DFT results

[r²SCAN] orthorhombic SrDy2S4 [Pnma]: isochoric specific heat at 298 K = 0.301 J/(g K)
[r²SCAN] tetragonal MgTiNi2Bi2 [I-42d]: mean electronic permittivity = 26.33
[r²SCAN] monoclinic rubidium tungstate (Rb2WO4) [C2/m]: mean phonon frequency (Rb) = 82 cm-1, mean phonon frequency (W) = 187 cm-1, mean phonon frequency (O) = 422 cm-1
[r²SCAN + spin-orbit coupling] tetragonal Ag2MgSnS4 [I-4] (remark: The undoped crystal's own electrons and holes change the coefficient by 10 μV/K or more up to 10¹⁸ per cm³ at 900 K, and the second set's often at heavier doping and lower temperature too. Those values hang on the gap, and on giving electrons and holes the same relaxation time. r2SCAN usually makes a gap too narrow. HSE06 gives these bands a gap of 1.94 eV): undoped Seebeck coefficient (a, 900 K) = -569 μV/K, undoped Seebeck coefficient (c, 900 K) = -552 μV/K